## I-42d AgAlS2(101) on F-43m InAs(110)
r²SCAN+rVV10 results
work of separation: 0.753 J m⁻²
shortest distance across the interface: 2.47 angstrom
interface dipole Δ: 0.505 eV

## Cs₂PtCl₆(110)/PbF₂(110) junction, lattice match 2
r²SCAN+rVV10 results
work of separation: 0.162 J m⁻²
shortest distance across the interface: 2.96 angstrom
interface dipole Δ: 0.182 eV

## P63/mmc Ti(0001) on C2/m Al2O3(100)
r²SCAN+rVV10 results
remark: this method failed a lab check: work of separation
work of separation: 1.28 J m⁻²

## InGaSb₂(100) [zincblende (110)]/AgInS₂(101) junction
r²SCAN+rVV10 results
work of separation: 0.752 J m⁻²
shortest distance across the interface: 2.55 angstrom
interface dipole Δ: -0.850 eV

## Fm-3m Ni(111) on P63/mmc Mg(0001)
r²SCAN+rVV10 results
work of separation: 2.91 J m⁻²
shortest distance across the interface: 2.43 angstrom
Φ(Ni) − Φ(Mg): 1.25 eV

## Fm-3m CoSi2(111) on Fm-3m NiSi2(111), fit 2
r²SCAN+rVV10 results
work of separation: 2.17 J m⁻²
shortest distance across the interface: 2.26 angstrom
Φ(CoSi₂) − Φ(NiSi₂): 0.531 eV

## Cu₂O(110)/ZnGa₂O₄(110) junction
r²SCAN+rVV10 results
work of separation: 1.32 J m⁻²
shortest distance across the interface: 1.82 angstrom
interface dipole Δ: -0.288 eV

## FePt(001)/Ba₂PdF₆(100) junction
r²SCAN+rVV10 results
remark: this method failed a lab check: work of separation
work of separation: 1.28 J m⁻²

## AlAs(110)/Ca₃WO₆(101̄) junction
r²SCAN+rVV10 results
work of separation: 1.82 J m⁻²
shortest distance across the interface: 1.76 angstrom
interface dipole Δ: 1.76 eV

## Ge(110)/Si(110) junction, lattice match 3
r²SCAN+rVV10 results
work of separation: 3.22 J m⁻²
shortest distance across the interface: 2.39 angstrom
interface dipole Δ: 0.0893 eV

## Pmmn CuTe(001) on Cmce Ga(111)
r²SCAN+rVV10 results
work of separation: 0.647 J m⁻²
shortest distance across the interface: 2.74 angstrom
Φ(CuTe) − Φ(Ga): 0.411 eV

## Pbam Pb3O4(100) on Fm-3m CaF2(111)
r²SCAN+rVV10 results
work of separation: 0.457 J m⁻²
shortest distance across the interface: 2.42 angstrom
interface dipole Δ: 0.448 eV

## I4/mcm Pt3Ge(112) on Fm-3m Cu(110), fit 2
r²SCAN+rVV10 results
work of separation: 3.57 J m⁻²
shortest distance across the interface: 2.36 angstrom
Φ(Pt₃Ge) − Φ(Cu): 0.616 eV

## Sc₂O₃(100)/SnTe(100) junction
r²SCAN+rVV10 results
work of separation: 1.11 J m⁻²
shortest distance across the interface: 2.09 angstrom
interface dipole Δ: -1.48 eV

## CdZnTe₂(100) [zincblende (110)]/BaMg₂P₂(101̄1) junction
r²SCAN+rVV10 results
work of separation: 0.541 J m⁻²
shortest distance across the interface: 2.70 angstrom
interface dipole Δ: 1.92 eV

## SrO(001)/Ag(111) interface
r²SCAN+rVV10 results
remark: this method failed a lab check: a work of adhesion's change between two substrates
work of separation: 0.730 J m⁻²
Wad (capped at 2γ_metal): 0.728 J m⁻²
wetting angle: 114 deg

## ScSe(100)/ZnCO₃(101̄4) junction
r²SCAN+rVV10 results
remark: this method failed a lab check: work of separation
work of separation: 0.737 J m⁻²

## YGe(010)/PtTe₂(0001) junction, lattice match 2
r²SCAN+rVV10 results
work of separation: 1.25 J m⁻²
shortest distance across the interface: 2.97 angstrom
Φ(YGe) − Φ(PtTe₂): -1.93 eV

## I4/mcm Fe2B(001) on P4132 Mo3Al2C(100)
r²SCAN+rVV10 results
work of separation: 4.54 J m⁻²
shortest distance across the interface: 1.55 angstrom
Φ(Fe₂B) − Φ(Mo₃Al₂C): 0.966 eV

## Cu(110)/VB(010) junction, lattice match 3
r²SCAN+rVV10 results
work of separation: 4.12 J m⁻²
shortest distance across the interface: 2.14 angstrom
Φ(Cu) − Φ(VB): 0.609 eV

## Cu₂CdGeTe₄(001)/ZnAl₂Te₄(100) junction
r²SCAN+rVV10 results
work of separation: 0.298 J m⁻²
shortest distance across the interface: 2.61 angstrom
interface dipole Δ: 0.456 eV

## Li(100)/Pt(111) junction, lattice match 3
r²SCAN+rVV10 results
work of separation: 3.54 J m⁻²
shortest distance across the interface: 2.50 angstrom
Φ(Li) − Φ(Pt): -2.78 eV

## Fm-3m NaCl(100) on Pm-3m CsPbCl3(100)
r²SCAN+rVV10 results
work of separation: 0.359 J m⁻²
shortest distance across the interface: 2.94 angstrom
interface dipole Δ: -0.130 eV

## ScTaO₄(110)/Cu₃VS₄(110) junction
r²SCAN+rVV10 results
work of separation: 0.828 J m⁻²
shortest distance across the interface: 2.06 angstrom
interface dipole Δ: -0.351 eV